Simulation summary

Calculations on the Cd_Ca defect in Ca3InO in Pm-3m, cubic (on 1 of 21 sublattice sites) with r²SCAN yield a ⟨d⟩ from the doped site to its 2 NNs of 2.837 Å and a relative variation of the volume per atom of -0.440 %.
Calculations on Se substituting for F (2-fold site) in Rb2CrF5 in P4/mmm (1 in 20) with r²SCAN yield a ⟨d⟩ from the doped site to its 2 NNs of 2.411 Å and a relative variation of the volume per atom of 11.24 %.